[PET-OMAD-S (machine-learned potential)] InGa2Al2Sb5(010) surface (space group No. 8), t_film = 4.4 Å: surface energy = 0.47 J/m²
[DFT-PBEsol] MnZnF4(010) surface (space group No. 14), t_film = 7.2 Å (remark: not the ground state): surface energy = 0.50 J/m²
[HISS] SrCuSF(100) surface (space group No. 129), t_film = 9.7 Å (remark: doubtful: it includes the strain energy of another functional's geometry): surface energy = 0.70 J/m²
[DFT-PBEsol] CaYPt2(010) surface (space group No. 38), t_film = 9.6 Å: surface energy = 1.33 J/m²
[DFT-PBEsol] Ti2VSn(110) surface (space group No. 123), t_film = 9.3 Å: surface energy = 1.77 J/m²
[HISS] Sc3GaO (space group Cmcm), (110) surface, 12.7 Å film (remark: doubtful: it includes the strain energy of another functional's geometry): surface energy = 1.41 J/m²
[DFT-PBEsol] MgHgSe2(110) surface (space group No. 122), t_film = 8.5 Å: surface energy = 0.32 J/m²
[r2SCAN-L] Co2WSi2 (space group I4/mmm), (100) surface, 7.0 Å film (remark: doubtful: it includes the strain energy of another functional's geometry): surface energy = 2.23 J/m²